Crystal	Symmetry	Case	Theory	Result
B2 V1	R-3m, rhombohedral	-	revTPSS	density of states within about 0.2 eV of the Fermi energy 0.192 states/eV per atom
Mo1 Ru1 Ti1 V1	F-43m, cubic	-	SCAN	E_form -0.43 eV/atom
Cd2 Hg1 Mg2 Te5	R3m, rhombohedral	-	HSE06	cell length a 4.619 angstrom; c-axis lattice parameter 56.35 angstrom; density ρ 5.321 g/cm³; average nearest-neighbour interatomic distance 2.817 angstrom; shortest Cd nearest-neighbour distance 2.834 angstrom; first-shell Cd bond distance (max.) 2.849 angstrom
Mo4Al	I4/m	-	PBEsol	room-temperature resistivity 25.8 μΩ cm
InAlSb2	Pmm2	-	GLLB-SC	calculated smallest direct gap 1.029 eV
Be1 Cd3 Te4	P-43m, cubic	-	r2SCAN	orientationally averaged electronic relative permittivity ε_r,∞ 7.428; long-wavelength refractive index n_∞ averaged over polarisation directions 2.725; Δn (n_e − n_o) 0.000
Ir1 Lu2 Mg1 O6	R-3, rhombohedral	lattice parameters set to MgLu2CoO6 values	PBEsol+U	density of states within about 0.2 eV of the Fermi energy 0.517 states/eV per atom; spin polarization near E_F -32.01 %; maximum spin magnetic moment on a single atom 0.368 μ_B
C4 Cs1 K1 Na2	Pmm2, orthorhombic	-	LDA	electron effective mass 0.96 m_0
CdZnHg2STe3	Amm2	-2.4% biaxial strain in the (001) plane, other dimensions held	r2SCAN	average nearest-neighbour interatomic distance 2.572 angstrom; shortest Te nearest-neighbour distance 2.577 angstrom; first-shell Te bond distance (max.) 2.804 angstrom
AuAlS2	P42/m	-	MACE-MPA-0+D3(BJ) (machine-learned potential)	compression modulus 18 GPa
Mo1 Re8	I4/mmm, tetragonal	-	PET-OMat-S (machine-learned potential)	volume 15.3 Å^3/atom
ordered ZnSe0.125Te0.875	P3m1, trigonal	-3% equibiaxial strain in (10-10)	r2SCAN	calculated smallest direct gap 1.089 eV